Q: What does transition-state theory on ωB97M-V//r²SCAN+rVV10 give for bis(ethylcyclopentadienyl)ruthenium adsorbed on a full inhibitor layer of HCOOH (bound by HCOOH + OH* → CHO2* + H2O; 1.4 per nm²) on methylated amorphous SiO$_2$ as a model for SiOCH, with 2.8 Si–CH$_3$ nm⁻² and 1.4 OH nm⁻² (supercell area of 1.45 nm²) (remark: not checked against measurements; one patch of a glass that a learned potential made; the slab may have a lower form; with estimated vibrations)?
A: The Arrhenius activation energy of molecular desorption (250 °C) is 0.65 eV, the log10 of the rate constant of molecular desorption in s⁻¹ (150 °C) is 10.4, the log10 of the rate constant of molecular desorption in s⁻¹ (250 °C) is 11.9 and the log10 of the rate constant of molecular desorption in s⁻¹ (350 °C) is 12.9.

Q: What does HSE06 give for H_i (intralayer) in free-standing monolayer 2H-MoTe$_2$ (remark: the spin is unsure; may be a broken-symmetry spin state; such sites, shapes and spins missed their lab check)?
A: The net spin moment (charge -1) is 2 μB.

Q: What does harmonic transition-state theory on optB88-vdW//rev-vdW-DF2 give for dissociation of adsorbed MoOBr$_2$ into MoOBr* and Br* on Si-terminated t-MoSi$_2$(112) (tetragonal) (remark: the same calculation in rev-vdW-DF2 missed its lab check on barriers; no saddle, as the path falls straight to the products)?
A: The log10 of the forward rate constant in s⁻¹ (200 °C) is 13.0, the log10 of the forward rate constant in s⁻¹ (300 °C) is 13.1, the log10 of the forward rate constant in s⁻¹ (400 °C) is 13.0 and the log10 of the backward rate constant in s⁻¹ (300 °C, per site at unit coverages) is 7.2.

Task: estimate the ωB97X-D3(BJ) result for an intermediate of the gas-phase ligand exchange Mo(CH2CHCH2)Cp(CO)2 + BH3 → MoHCp(CO)2 + BH2CH2CHCH2 (singlet, with both the old and the new bonds).
Answer: B-C distance (bond that the reaction forms) 1.62 Å and B-C Mayer bond order (bond that the reaction forms) 0.99

Task: estimate the DD-RSH-CAM result for the $\mathrm{W_{i}}$ defect in AlN.
Answer: distance from the W atom to its nearest neighbour, N (charge +6) 1.83 Å, distance from the W atom to its nearest neighbour, N (charge +3) 2.06 Å, distance from the W atom to its nearest neighbour, N (charge +2) 2.07 Å, distance from the W atom to its nearest neighbour, N (charge +1) 2.18 Å and distance from the W atom to its nearest neighbour, N (charge 0) 2.20 Å

Q: What does RPBE//rev-vdW-DF2 give for CHCHC(CCH)CHC adsorbed on Ru(10-15) (remark: the same calculation in rev-vdW-DF2 missed its lab check)?
A: The formation energy (against CH4(g) and H2(g)) is 8.90 eV.

Task: estimate the B2GP-PLYP-D3(BJ)//ωB97X-D3(BJ) result for the gas-phase DI channel e⁻ + SiBr$_3$ → 2e⁻ + SiBr$_2$⁺ + Br (remark: not checked against measurements).
Answer: thermochemical threshold energy at 0 K 11.35 eV

Q: What does LAK on r²SCAN geometries give for an O atom (neighbours Ga at 1.90 Å (which has 4 O), Ga at 1.98 Å (5 O), In at 2.20 Å (5 O), In at 2.23 Å (5 O); 2.24 Å from the defect) at an O vacancy (charge +2; the missing O was bonded to 3 In; nearest metals In at 1.9 Å, In at 2.3 Å, In at 2.3 Å, Ga at 3.0 Å and Ga at 3.5 Å) in amorphous InGaZnO4 (cooled at 3 K/ps) (remark: such values missed their lab check; a learned potential made the glass)?
A: The quadrupole coupling C_Q of ¹⁷O is -2.19 MHz and the field-gradient asymmetry η is 0.30.

Task: estimate the ωB97M-V//r²SCAN+rVV10 result for the reaction O-H* + SiH2(NEt2)2 → O-SiH2(NEt2)* + HNEt2 (first ligand exchange) on mixed OH- and H-terminated Si(100)-(2×1), one of each on every dimer, OH all on one side of the dimer row (surface supercell of 1.18 nm²) (remark: r2SCAN+rVV10 missed its lab check on barriers; crowded by its periodic images).
Answer: activation barrier (from the adsorbed state) 0.30 eV, transition-state energy (relative to the separated reactants) -0.58 eV and reverse barrier (from the adsorbed products) 0.87 eV

Q: What does PBEsol give for La/Nb co-substituted Pca2₁ HfO$_2$ (La on 3.12% of cation sites, Nb on 3.12% of cation sites) (zero stress, one Hf$_{30}$LaNbO$_{64}$ special quasirandom structure (SQS)) (remark: not checked against measurements)?
A: The lattice constant a is 5.242 Å, the lattice constant b is 5.036 Å and the lattice constant c is 5.060 Å.

Q: What does PBEsol ΔSCF on HSE06 geometries give for an O atom (bonded to 3 Hf at 2.02 to 2.14 Å; 4.0 Å into the amorphous HfO2 from the interface at the Ga face (0001) of GaN) in a stack of HfO$_2$-on-GaN heterostructure with (0001) substrate orientation (remark: atoms' shifts narrowly missed their lab check; one small model of the interface)?
A: The core-level O 1s binding-energy shift (relative to the mean line inside the amorphous HfO2) is 0.03 eV, the initial-state part of the O 1s shift (relative to the mean line inside the amorphous HfO2) is 0.03 eV and the final-state (screening) part of the O 1s shift (relative to the mean line inside the amorphous HfO2) is 0.00 eV.

Q: What does transition-state theory on r²SCAN+rVV10 give for the reaction N-Ti(NMe2)3* + NH3 → N-Ti(NH2)(NMe2)2* + HNMe2 (co-reactant's ligand exchange; following N-H* + Ti(NMe2)4 → N-Ti(NMe2)3* + HNMe2; the grafted Ti is bonded to one NH of the surface) on β-Si3N4(0001) with 6.0 NH2 and 6.0 NH per nm² (1.50 nm² cell) (remark: this method missed its lab check on barriers)?
A: The log10 of the rate constant of crossing the barrier in s⁻¹ (from the adsorbed state, 300 °C) is 7.0 and the log10 of the rate constant of crossing the barrier in s⁻¹ (from the adsorbed state, 400 °C) is 8.0.

Task: estimate the HSE06 on r²SCAN geometries result for an O vacancy holding one H (charge 0; as H on metal; the missing O was bonded to 3 Ga; nearest metals Ga at 1.7 Å, Ga at 1.9 Å, Ga at 2.1 Å, Ga at 3.4 Å and Ga at 3.5 Å) in amorphous Ga-Zn oxide (Ga:Zn = 5:1) (remark: not checked against measurements; a learned potential made the glass; it may ionize in a larger cell; this form is never the stable one in HSE06).
Answer: standard deviation of the whole ESR pattern from In, Ga and H hyperfine splittings 80.9 mT, standard deviation of the whole ESR pattern from In, Ga and H hyperfine splittings (without the nucleus that adds most) 47.5 mT and participation ratio of the spin (as a share of a cell of about 170 atoms) 0.048

Q: What does optB88-vdW//rev-vdW-DF2 give for (CH$_3$)$_3$CNH$_2$(a) → CH$_3$C(CH$_3$)CH$_3$(a) + NH$_2$(a), TiN(100), N/Ti termination (remark: not checked against measurements)?
A: The reaction energy (each species adsorbed separately) is 0.31 eV.

Q: What does r²SCAN+rVV10 give for HfO$_2$, tetragonal, S.G. P42/nmc (epitaxially strained to the (111) plane of the polar phase at -3% biaxial strain, in its own lowest-energy orientation) (remark: this method missed its lab check; the tetragonal cell is distorted, and is tetragonal only on average)?
A: The energy relative to the polar Pca21 film is -7.5 meV per formula unit.

Task: estimate the TASK on r²SCAN geometries result for heavily aluminum-doped 3C-SiC (F-43m, doping concentration 1.8×10²¹ cm⁻³, 3.7% Si-site substitution) (neutral dopants arranged periodically, fixed undoped r2SCAN cell, without spin-orbit interaction) (remark: the same calculation in HSE06 missed its lab check).
Answer: calculated change in the band gap (undoped host with as many holes in jellium) 0.049 eV, optical effective mass (undoped host with as many holes in jellium) 0.682 m_e and unscreened plasma energy (undoped host with as many holes in jellium) 1.90 eV